First-principles data

Task: estimate the HISS result for the (001) surface plane of orthorhombic Sc6Ru5Co in #71 (6.7 Å slab).
Answer: theoretical band gap 0.00 eV

Task: estimate the hybrid DFT (HSE06) result for rhenium at the aluminum position (Re_Al) in B2 RuAl (1 out of 16).
Answer: electronic DOS in a window of about ±0.4 eV centered on the Fermi energy 0.490 states/eV per atom